Calculated properties

Task: estimate the DFT-r2SCAN result for CaInF3 in R3m.
Answer: Vzz(Ca) 1.66 ×10²¹ V/m², EFG asymmetry (Ca) 0.00, size of the Ca NMR quadrupolar coupling CQ 1.64 MHz, highest Ca NQR frequency 0.351 MHz, Vzz(In) -13.6 ×10²¹ V/m² and EFG asymmetry (In) 0.00

Task: estimate the r2SCAN+rVV10 result for RbKAgAs in Ama2.
Answer: Vzz(Rb) -2.97 ×10²¹ V/m², EFG asymmetry (Rb) 0.02, size of the Rb NMR quadrupolar coupling CQ 9.58 MHz, highest Rb NQR frequency 4.79 MHz, Vzz(K) -1.12 ×10²¹ V/m² and EFG asymmetry (K) 0.07

Q: What does r2SCAN+rVV10 give for Bi3SnS6 in P21/m?
A: The Vzz(Sn) is 3.63 ×10²¹ V/m² and the EFG asymmetry (Sn) is 0.32.

Task: estimate the DFT-r2SCAN result for Y2Cu7Zn3 in P2/m.
Answer: Vzz(Y) 5.12 ×10²¹ V/m² and EFG asymmetry (Y) 0.19

Task: estimate the DFT-r2SCAN result for NaGeO(AsO4) in C2/c.
Answer: Vzz(Na) 1.48 ×10²¹ V/m², EFG asymmetry (Na) 0.32, size of the Na NMR quadrupolar coupling CQ 3.71 MHz, highest Na NQR frequency 1.89 MHz, Vzz(Ge) -15.3 ×10²¹ V/m² and EFG asymmetry (Ge) 0.28

Q: What does r2SCAN+rVV10 give for (H3O)SbF6 in I2_13?
A: The Vzz(Sb) is 0.84 ×10²¹ V/m², the EFG asymmetry (Sb) is 0.00, the size of the Sb NMR quadrupolar coupling CQ is 11.0 MHz, the highest Sb NQR frequency is 3.29 MHz, the Vzz(O) is -15.6 ×10²¹ V/m² and the EFG asymmetry (O) is 0.00.

Task: estimate the DFT-r2SCAN result for bismuth tantalate in Pnc2.
Answer: Vzz(Bi) 29.5 ×10²¹ V/m², EFG asymmetry (Bi) 0.55, size of the Bi NMR quadrupolar coupling CQ 301 MHz, highest Bi NQR frequency 48.9 MHz, Vzz(Ta) -29.9 ×10²¹ V/m² and EFG asymmetry (Ta) 0.69

Q: What does DFT-r2SCAN give for LaRh2Cu2B in Cmm2?
A: The Vzz(B) is -0.65 ×10²¹ V/m², the EFG asymmetry (B) is 0.33, the size of the B NMR quadrupolar coupling CQ is 0.636 MHz and the highest B NQR frequency is 0.324 MHz.

Q: What does DFT-r2SCAN give for Ta4InC2S in P-6m2?
A: The Vzz(In) is -21.2 ×10²¹ V/m², the EFG asymmetry (In) is 0.00, the size of the In NMR quadrupolar coupling CQ is 395 MHz, the highest In NQR frequency is 65.8 MHz, the Vzz(C) is 0.31 ×10²¹ V/m² and the EFG asymmetry (C) is 0.00.

Q: What does DFT-r2SCAN give for MnNiSb4 in P2/m?
A: The Vzz(Mn) is 1.83 ×10²¹ V/m², the EFG asymmetry (Mn) is 0.93, the size of the Mn NMR quadrupolar coupling CQ is 14.6 MHz, the highest Mn NQR frequency is 3.91 MHz, the Vzz(Ni) is 0.45 ×10²¹ V/m² and the EFG asymmetry (Ni) is 0.68.

Task: estimate the DFT-r2SCAN result for CuCr4Se8 in F-43m.
Answer: Vzz(Cu) 0.00 ×10²¹ V/m², Vzz(Cr) 0.71 ×10²¹ V/m², EFG asymmetry (Cr) 0.00, size of the Cr NMR quadrupolar coupling CQ 2.56 MHz and highest Cr NQR frequency 1.28 MHz

Task: estimate the DFT-r2SCAN result for BaZn2(AsO4)2 in R-3.
Answer: Vzz(Ba) 9.79 ×10²¹ V/m², EFG asymmetry (Ba) 0.00, size of the Ba NMR quadrupolar coupling CQ 55.9 MHz, highest Ba NQR frequency 27.9 MHz, Vzz(Zn) -0.90 ×10²¹ V/m² and EFG asymmetry (Zn) 0.00

Task: estimate the DFT-r2SCAN result for LaPdAl2 in Cmcm.
Answer: Vzz(La) 4.90 ×10²¹ V/m², EFG asymmetry (La) 0.17, size of the La NMR quadrupolar coupling CQ 24.4 MHz, highest La NQR frequency 5.22 MHz, Vzz(Pd) 1.92 ×10²¹ V/m² and EFG asymmetry (Pd) 0.19

Task: estimate the DFT-r2SCAN result for Ba2NiPtN in P4/mmm.
Answer: Vzz(Ba) 21.3 ×10²¹ V/m², EFG asymmetry (Ba) 0.96, size of the Ba NMR quadrupolar coupling CQ 122 MHz, highest Ba NQR frequency 69.4 MHz, Vzz(Ni) -3.12 ×10²¹ V/m² and EFG asymmetry (Ni) 0.00

Task: estimate the r2SCAN+rVV10 result for Y2SnS4 in C2/m.
Answer: Vzz(Y) 3.15 ×10²¹ V/m², EFG asymmetry (Y) 0.51, Vzz(Sn) -4.74 ×10²¹ V/m² and EFG asymmetry (Sn) 0.04

Task: estimate the DFT-r2SCAN result for HfFe4B2 in P4_2/mnm.
Answer: Vzz(Hf) -13.7 ×10²¹ V/m², EFG asymmetry (Hf) 0.57, size of the Hf NMR quadrupolar coupling CQ 1117 MHz, highest Hf NQR frequency 231 MHz, Vzz(Fe) -4.01 ×10²¹ V/m² and EFG asymmetry (Fe) 0.54

Q: What does DFT-r2SCAN give for LaZr4S8 in R-3m?
A: The Vzz(La) is -6.52 ×10²¹ V/m², the EFG asymmetry (La) is 0.00, the size of the La NMR quadrupolar coupling CQ is 32.5 MHz and the highest La NQR frequency is 6.96 MHz.

Q: What does DFT-r2SCAN give for YInSn in Cmcm?
A: The Vzz(Y) is 1.23 ×10²¹ V/m², the EFG asymmetry (Y) is 0.18, the Vzz(In) is -1.31 ×10²¹ V/m², the EFG asymmetry (In) is 0.05, the size of the In NMR quadrupolar coupling CQ is 24.5 MHz and the highest In NQR frequency is 4.08 MHz.

Q: What does DFT-r2SCAN give for Mg3AuGa3Ge2 in P-62m?
A: The Vzz(Mg) is -0.44 ×10²¹ V/m², the EFG asymmetry (Mg) is 0.00, the size of the Mg NMR quadrupolar coupling CQ is 2.12 MHz, the highest Mg NQR frequency is 0.637 MHz, the Vzz(Ga) is -2.71 ×10²¹ V/m² and the EFG asymmetry (Ga) is 0.52.

Task: estimate the DFT-r2SCAN result for Mg8PtAg2 in C2/m.
Answer: Vzz(Ag) 3.20 ×10²¹ V/m² and EFG asymmetry (Ag) 0.37

Task: estimate the DFT-r2SCAN result for SrPdGeSi2 in I4mm.
Answer: Vzz(Sr) 1.45 ×10²¹ V/m², EFG asymmetry (Sr) 0.00, size of the Sr NMR quadrupolar coupling CQ 10.7 MHz, highest Sr NQR frequency 1.79 MHz, Vzz(Pd) -1.43 ×10²¹ V/m² and EFG asymmetry (Pd) 0.00

Task: estimate the DFT-r2SCAN result for Ti2FeAl in P4/mmm.
Answer: Vzz(Ti) 0.15 ×10²¹ V/m², EFG asymmetry (Ti) 0.00, size of the Ti NMR quadrupolar coupling CQ 0.910 MHz, highest Ti NQR frequency 0.195 MHz, Vzz(Fe) 0.43 ×10²¹ V/m² and EFG asymmetry (Fe) 0.00

Task: estimate the DFT-r2SCAN result for Sr3InGe3 in C2/m.
Answer: Vzz(In) 3.98 ×10²¹ V/m², EFG asymmetry (In) 0.02, size of the In NMR quadrupolar coupling CQ 74.4 MHz and highest In NQR frequency 12.4 MHz

Q: What does DFT-r2SCAN give for MoNi4Rh in F-43m?
A: The Vzz(Mo) is 0.00 ×10²¹ V/m², the Vzz(Ni) is -1.19 ×10²¹ V/m², the EFG asymmetry (Ni) is 0.00, the size of the Ni NMR quadrupolar coupling CQ is 4.64 MHz, the highest Ni NQR frequency is 2.32 MHz and the Vzz(Rh) is 0.00 ×10²¹ V/m².